Computed values

Calculations on a sheet of HfZrSe2Te2 [Pm] (2 layers) with DFT (LDA) (remark: doubtful: the k-mesh, or the interpolation on it, may be too coarse) yield a density of states within about 0.2 eV of the Fermi level of 0.196 states/eV per atom.

Calculations on tetragonal RuTiBa₂O₆ [P4/mmm] with DFT (LDA) yield an elastic constant C33 of 384.1 GPa and an elastic constant C44 of 116.9 GPa.

Experiment gives Au (Fm-3m) a mean surface energy of 1.41 J/m² (at melting point, in vacuum, zero creep). With MACE-MPA-0 (machine-learned potential), we obtain for the face-centered cubic Au(111) surface (slab thickness = 11.8 Å) a surface energy of 0.69 J/m².

Calculations on monoclinic ReMoS₄ [Pm] with PBE+D3(BJ) yield a volume of 17.0 Å³ per atom.

Calculations on a neutral N monovacancy (V_N) (site 2 of 4) in trigonal MoTiN₂ [P3m1] (32 atoms per supercell, pure elements as reference) with DFT-PBE yield a formation energy of 2.80 eV.

Calculations on tetragonal AlGaBiInSb₄ [I-4] with MACE-MPA-0 (machine-learned potential) yield a volume of 34.4 Å³ per atom.

Calculations on Li replacing Al (Li_Al) in CsCl-type AlNi (substitution level 1/16) with DFT-PBE yield a density of states within about 0.4 eV of the Fermi level of 0.463 states/eV per atom.

Calculations on the tetragonal Ni₂FeMn(100) surface [I-4m2] (slab thickness = 7.1 Å) with DFT-PBE yield a density of states within about 0.2 eV of the Fermi level of 1.009 states/eV per atom, a spin polarisation near the Fermi level of -51.72 % and a largest spin moment on one atom of 3.862 μB.